DFT results

compound, space group, case, method, result
Ca2Pd3Au, R-3m, "neutral Ca vacancy, 24-atom cell", DFT (PBEsol), electronic density of states near the Fermi level (within about 0.4 eV) 0.456 states/eV per atom
monoclinic yttrium platinum germanide (Y₃Pt₄Ge₄), "C2/m, monoclinic", "neutral interstitial Y, 33-atom cell, from the pure elements", SevenNet-0 (machine-learned potential), ΔEf 1.51 eV